DFT results

The reaction Si-H + NH3 → Si-NH2 + H2 of one molecule with one Si-H bond in amorphous Si:H at 10 at.% H concentration (cell composition H12Si108) (at one 1.5 Å bond picked as typical, with the attacked Si bonded to H at 1.50, Si at 2.30, Si at 2.32 and Si at 2.32 Å, and the leaving H to 1 Si, in the product) was studied in r2SCAN+rVV10 (remark: a learned potential made the glass), where its distance from the attacked Si to the molecule's N equals 1.74 Å.